| Formula | Symmetry | Case | Functional | Remark | Surface energy [J/m2] |
|---|---|---|---|---|---|
| Ga2Cu2ScCa | P-3m1 | (11-20) surface plane, 6.4 Å thick | vdW-DF | doubtful: it includes the strain energy of another functional's geometry | 1.39 |
| Ca5Pt2 | C2/c | (001) surface, 11.2 Å film | vdW-DF3-opt1 | doubtful: it includes the strain energy of another functional's geometry | 0.85 |
| TbB6 | Pm-3m | (111) surface plane, 7.1 Å thick | hybrid DFT (HSE06) | doubtful: it includes the strain energy of another functional's geometry | 0.02 |
| Zn2HgCd2Se5 | R3m | (11-20) surface plane, 4.2 Å thick | hybrid DFT (HSE06) | - | 0.20 |
| KEuPdO3 | C2/m | (100) surface, 12.6 Å film | SevenNet-0 (machine-learned potential) | - | 0.49 |
| NbZr2Hf2N5 | Imm2 | (010) surface plane, 6.8 Å thick | hybrid DFT (HSE06) | doubtful: it includes the strain energy of another functional's geometry | 1.47 |
| Co7Ti6 | R-3m | (10-11) surface plane, 12.1 Å thick | DFT (r2SCAN) | doubtful | 2.54 |
| Rh5V4 | I4/mmm | (110) surface plane, 11.3 Å thick | DFT-PBEsol | - | 3.13 |
| Sn6Co4Y | I-42m | (001) surface plane, 9.3 Å thick | DFT (r2SCAN) | - | 1.04 |
| Ag4Au5 | I4/mmm | (100) surface plane, 17.3 Å thick | PET-OMat-S (machine-learned potential) | - | 0.91 |
| CoFeSi | Pnma | (010) surface plane, 3.7 Å thick | HISS | doubtful: it includes the strain energy of another functional's geometry | 1.00 |
| NbSr2O4 | I4/mmm | (100) surface plane, 10.0 Å thick | MACE-MPA-0 (machine-learned potential) | - | 0.70 |
| Li3SbO4 | P2/c | (010) surface plane, 12.2 Å thick | DFT (r2SCAN) | - | 2.16 |
| PdRb2H2 | I4/mmm | (100) surface plane, 10.6 Å thick | PET-OMat-S (machine-learned potential) | - | 0.38 |
| AlGa3Pt2Sc2 | Cm | (010) surface plane, 8.4 Å thick | r2SCAN+SOC | doubtful: it includes the strain energy of another functional's geometry | 1.67 |
| PdPtGe | P4/nmm | (100) surface, 3.8 Å film | r2SCAN+SOC | - | 1.31 |
| In3Ti3Sc | P6_3/m | (0001) surface plane, 4.7 Å thick | HISS | doubtful: it includes the strain energy of another functional's geometry | 1.25 |
| Ta2MoGe2Si4 | C2 | (001) surface, 19.8 Å film | r2SCAN+SOC | doubtful: it includes the strain energy of another functional's geometry | 1.97 |
| SnNiPdTi | F-43m | (110) surface plane, 4.4 Å thick | WC | doubtful: it includes the strain energy of another functional's geometry | 1.51 |
| HfSnS3Se | Imm2 | (110) surface, 10.4 Å film | DFT (r2SCAN) | - | 0.40 |
| PtIrSi | F-43m | (110) surface plane, 11.9 Å thick | DFT (r2SCAN) | - | 2.20 |
| AlGa2InO6 | R-3 | (11-20) surface plane, 5.2 Å thick | r2SCAN+D4 | - | 1.50 |
| Pt4Zn3Ga | I4/mmm | (100) surface, 8.0 Å film | PET-OMat-S (machine-learned potential) | - | 1.34 |
| AlTi2 | P-62m | (10-10) surface plane, 8.7 Å thick | hybrid DFT (HSE06) | doubtful: it includes the strain energy of another functional's geometry | 1.93 |
| NiAgS2 | P6_3/mmc | (11-20) surface plane, 5.0 Å thick | DFT-PBEsol | - | 0.61 |
| LaRuCoB2 | I-4m2 | (100) surface, 5.6 Å film | DFT-PBEsol | - | 2.42 |
| AlCu3Pt4 | C2/m | (100) surface plane, 7.9 Å thick | PET-OMat-S (machine-learned potential) | - | 1.73 |
| Ga3PtSr | I4mm | (100) surface plane, 8.7 Å thick | r2SCAN+SOC | doubtful: it includes the strain energy of another functional's geometry | 0.96 |
| NiAuIn2 | P-3m1 | (11-20) surface, 8.3 Å film | hybrid DFT (HSE06) | doubtful: it includes the strain energy of another functional's geometry | 0.89 |
| Ti4IrCo | P4/mmm | (101) surface, 11.5 Å film | BLYP | doubtful: it includes the strain energy of another functional's geometry | 1.90 |
| Zn4Sr2Ba | Immm | (100) surface plane, 6.6 Å thick | hybrid DFT (HSE06) | doubtful: it includes the strain energy of another functional's geometry | 0.52 |
| MgPb2S3 | P-3m1 | (10-10) surface, 13.8 Å film | PET-MAD-S 1.6 (machine-learned potential) | - | 0.46 |